{"compound": "holmium oxysulfate", "space_group": "C2/c, monoclinic", "method": "r²SCAN", "bulk modulus B [GPa]": 140}
{"compound": "NaTaO2", "space_group": "P-6m2", "method": "HSE06", "calculated band gap Eg [eV]": 1.99}